Simulation summary

Compound; Space group; System; Theory; V/N [Å3/atom]
FeCo4Mn; P6/mmm; +1.2% uniaxial strain along [0001]; SevenNet-0 (machine-learned potential); 11.2
LiC2O2; C2/m; -1% biaxial strain in the (010) plane; mBEEF; 10.8